DFT results

ωB97X-D3(BJ) predicts that the reactant complex of the gas-phase abstraction Pt(CH3)3Cp + F → Pt(CH2)(CH3)2Cp + HF (spin multiplicity 2) has a d(C–H) for the bond broken by the reaction of 1.10 Å, a C-H Mayer bond order (bond broken by the reaction) of 0.95, a separation of the fluorine and hydrogen atoms between which the reaction forms a bond of 2.62 Å and a Mayer bond order of the F–H bond formed in the reaction of 0.00.
rev-vdW-DF2 gives SiH₃CH₃* dissociation to SiH₂CH₃* + H* over the hexagonal MoSi₂(101̄1) surface with Si termination a TS Si···H distance (bond cleavage) of 1.75 Å, an absolute value of the transition-state imaginary frequency, frozen slab of 529 cm^-1, a total net Bader charge of the adsorbed species in the TS geometry of -0.21 e and a ZPE correction to the forward barrier of -0.06 eV.